Calculated properties

r2SCAN run on Sc₄Sb₂PS in P2/m, neutral antimony-on-sulfur antisite defect, 32 atoms per supercell finished: avg. 1NN radial relaxation around the defect (+ outward, − inward) = 0.118 Å, largest atomic shift in the host crystal = 0.129 Å
TASK run on AgInSeTe in Cc, (010) surface, 8.8 Å film finished: electron affinity (EA) = 3.7 eV